Simulation summary

Crystal  Symmetry  Case  Method  Remark  Electron affinity χ [eV]
CsRbO$_{2}$  Imm2, no. 44  (100) surface plane, 8.4 Å slab  PBE+D4  -  1.0
Janus SnSSe  -  nanosheet, 2-layer  HSE06@PBE  doubtful  4.9